Computed values

Formula & System & Functional & Remark & Result \\
\hline
breakdown of RhCl(CO)$_{2}$* into RhCl(CO)* and CO* on an Rh(111) surface carrying a preadsorbed Zn layer of 15.9 atoms per nm² & surface cell area 1.01 nm² & optB88-vdW//rev-vdW-DF2 & the same calculation in rev-vdW-DF2 missed its lab check on clean surfaces' barriers & transition-state energy referenced to the vapour-phase reactant -1.34 eV; change in transition-state energy from the clean surface, with both energies relative to the gas 1.92 eV \\
GeH$_{4}$ adsorbed on fluorinated rutile TiO$_{2}$(110) with 5.2 terminal and 5.2 bridging F per nm² & coverage 0.87 per nm², intact & HSE06-D3//r2SCAN+rVV10 & not checked against measurements; depends on the slab's thickness; the surface is metastable, as it has a lower form; at best metastable, as a reacted form is lower in r2SCAN+rVV10 & energy of adsorption, negative when adsorption is favorable -0.27 eV \\